Formula	Symmetry	Case	Theory	Remark	log₁₀ K<sub>eq</sub> for the pairing reaction X + Y ⇌ XY at 100 °C (dilute limit, concentrations normalized per host atom)	log₁₀ K<sub>eq</sub> for the pairing reaction X + Y ⇌ XY at 400 °C (dilute limit, concentrations normalized per host atom)
Cu (copper)	Fm-3m	Ta-P pair (Ta on Cu's site and P on Cu's site), supercell, N<sub>sites</sub> = 108	PBEsol on rescaled r2SCAN geometries	not checked against measurements; only an order of magnitude, with no vibrational entropy	5.1	3.3